{"compound": "transition state of the gas-phase oxidative addition NbCp(CO)3 + CH3OH → NbH(CH3O)Cp(CO)3", "system": "singlet path", "method": "ωB97X-D3(BJ)", "breaking O–H bond length [angstrom]": 1.47, "bond order (Mayer) of the O–H bond undergoing cleavage": 0.21, "r_Nb–O (forming bond) [angstrom]": 2.19, "Mayer bond order between the bond-forming Nb and O atoms": 0.56, "r_Nb–H (forming bond) [angstrom]": 1.80, "Mayer bond order between the bond-forming Nb and H atoms": 0.45}
{"compound": "reactant complex of the gas-phase oxidative addition IrCp + CH3OH → IrH(CH3O)Cp", "system": "triplet", "method": "ωB97X-D3(BJ)", "O–H distance (bond broken in the reaction) [angstrom]": 0.96, "Mayer bond order for the oxygen–hydrogen bond that undergoes cleavage in the reaction": 0.95, "Ir-O internuclear distance for the bond formed in going from reactants to products [angstrom]": 2.16, "Mayer bond order of the Ir–O bond formed in the reaction": 0.31, "Ir-H internuclear distance for the bond formed in going from reactants to products [angstrom]": 2.63, "Mayer bond order of the Ir–H bond formed in the reaction": 0.00}